[BLYP] orthorhombic Sb₂Te₅ (space group Fdd2): electron effective mass = 0.29 m_0
[HSE] tetragonal CsLiZnO₂ (space group I4̄m2): electron effective mass = 0.34 m_0
[optPBE-vdW] tetragonal K₂Mg₂SbBi (space group P4mm): electron effective mass = 0.10 m_0
[EV93] tetragonal GaSbSe₄ (space group P4̄2c): electron effective mass = 1.51 m_0
[HISS] rhombohedral NaRb₂TlCl₆ (space group R3̄): electron effective mass = 0.59 m_0
[r²SCAN] monoclinic Sr₂Bi₂S₅ (space group C2/m): electron effective mass = 0.41 m_0
[HISS+SOC] AgHgInS3 (space group Cm): electron effective mass = 0.15 m_0
[r²SCAN] rhombohedral CdAlSbS (space group R3m): electron effective mass = 0.16 m_0
[PBEsol+D3(BJ)] orthorhombic In₄AlP₄As (space group Imm2): electron effective mass = 0.07 m_0
[HSE] CaCd3O4 (space group Pmmm): electron effective mass = 0.21 m_0
[r²SCAN] NaPbIrH6 (space group P3m1): electron effective mass = 0.65 m_0
[rev-vdW-DF2] orthorhombic Rb₂CaBrClI₂ (space group Immm): electron effective mass = 0.32 m_0